Simulation summary

r2SCAN+U run on BaMoO4 (P21/c), temperature: 400 finished: largest eigenvalue of κ_lat (r2SCAN+U, phonon BTE, T = 400 K) = 0.82 W m⁻¹ K⁻¹, average κ_L at 400 K without isotope scattering (r2SCAN+U, phonon BTE) = 0.72 W m⁻¹ K⁻¹, four-phonon contribution to the total scattering rate of heat-carrying phonons at 400 K (BTE, r2SCAN+U) = 25.6 %, r2SCAN+U BTE phonon MFP at 50% thermal conductivity accumulation at 400 K = 1.4 nm, κ_ph,a (400 K, r2SCAN+U BTE) = 0.56 W m⁻¹ K⁻¹, b-axis κ_L at 400 K from the phonon BTE with r2SCAN+U = 0.82 W m⁻¹ K⁻¹